BaSrZr2O6 (space group Pmm2), +1.2% uniaxial strain along [001]; DFT (LDA) (remark: doubtful); hole mass (harmonic mean over directions) 1.643 m_e